Calculated properties

- amorphous Te74Sb26: r2SCAN with HSE06's shift (remark: a learned potential made the glass) index of refraction (n) for 1550 nm light 4.923
- amorphous As30Ge17Te44S9: r2SCAN with HSE06's shift (remark: a learned potential made the glass) index of refraction (n) for 1550 nm light 3.850
- amorphous Se54As26Ge20: r2SCAN with HSE06's shift (remark: a learned potential made the glass) index of refraction (n) for 1550 nm light 2.758
- amorphous Sb48Se39Ge13: r2SCAN with HSE06's shift (remark: a learned potential made the glass) index of refraction (n) for 1550 nm light 4.647
- amorphous As20Se80: r2SCAN with HSE06's shift (remark: a learned potential made the glass) index of refraction (n) for 1550 nm light 2.728
- amorphous Se37Ge36Si27: r2SCAN with HSE06's shift (remark: a learned potential made the glass) index of refraction (n) for 1550 nm light 3.440
- amorphous Ag5Te78S17: r2SCAN with HSE06's shift (remark: a learned potential made the glass) index of refraction (n) for 1550 nm light 4.710
- amorphous Ge22Si8Te63Se7: r2SCAN with HSE06's shift (remark: a learned potential made the glass) index of refraction (n) for 1550 nm light 3.676
- amorphous Se67Ge21Sn12: r2SCAN with HSE06's shift (remark: a learned potential made the glass) index of refraction (n) for 1550 nm light 2.586
- amorphous Sb49Ge19Te32: r2SCAN with HSE06's shift (remark: a learned potential made the glass) index of refraction (n) for 1550 nm light 5.736
- amorphous Ge44Te24Se18Sb14: r2SCAN with HSE06's shift (remark: a learned potential made the glass) index of refraction (n) for 1550 nm light 4.776
- amorphous Se40Ge27S20Sn13: r2SCAN with HSE06's shift (remark: a learned potential made the glass) index of refraction (n) for 1550 nm light 2.776
- amorphous Sb60Se30Te10: r2SCAN with HSE06's shift (remark: a learned potential made the glass) index of refraction (n) for 1550 nm light 5.040
- amorphous Te72Ga15Ge13: r2SCAN with HSE06's shift (remark: a learned potential made the glass) index of refraction (n) for 1550 nm light 4.136
- amorphous S58As37Ag5: r2SCAN with HSE06's shift (remark: a learned potential made the glass) index of refraction (n) for 1550 nm light 2.654
- amorphous Ge44Te29Se21Sb6: r2SCAN with HSE06's shift (remark: a learned potential made the glass) index of refraction (n) for 1550 nm light 4.474